1. methyl-terminated amorphous SiO2 (model SiOCH, 2.8 Si-CH3 nm⁻² and 1.4 OH nm⁻²) with MoOF4 chemisorbed via O-H* + MoOF4 → O-MoOF3* + HF, reaction MoOF3* + H2 → MoHF3(OH)*, slab cell with a surface area of 1.45 nm²: rev-vdW-DF2//r2SCAN+rVV10 (remark: not checked against measurements; one patch of a glass that a learned potential made; the adsorbed and transition states count from slightly different forms of the surface; the reference surface relaxed to a lower form; the slab may have a lower form) activation energy from the adsorbed state 2.15 eV
2. otherwise clean Si(001)-2×1, strained by −3.0% in its plane, reaction GeH3* → GeH2* + H* (decomposition of an adsorbed fragment; the group's H moves to a surface Si atom that is two bonds from its site, and its Ge atom bonds to a surface Si atom that is bonded to its site) at the two atoms of one dimer (Si-GeH3 and Si-H), 2.22 nm² cell: HSE06-D3(BJ)//r2SCAN+rVV10 (remark: r2SCAN+rVV10 missed its lab check on barriers; a bare dimer is flat rather than buckled in some state; a state with two lone dangling bonds may have a lower, spin-polarized form) energy barrier 0.82 eV, reverse barrier 0.83 eV